Within DFT-r2SCAN, Ir₂Y₃Zn (space group P4/mmm) is found to have an energy of formation of -0.73 eV per atom.

Within DFT-r2SCAN, B₄Ca₂NiRh₄ (space group Fmmm) is found to have an absorption of a small sphere in water (400 to 700 nm) of 18 μm²/μm³ and an absorption of a small sphere in water (700 to 1350 nm) of 3.7 μm²/μm³.

Within DFT-r2SCAN, Ag₃AuSe₂ (space group R32) is found to have a bulk modulus of 61 GPa.

Within DFT-r2SCAN, Al₃Ge₂RuY₃ (space group P6̄2m) is found to have a mean interband ε2 from 800 to 2500 nm of 18.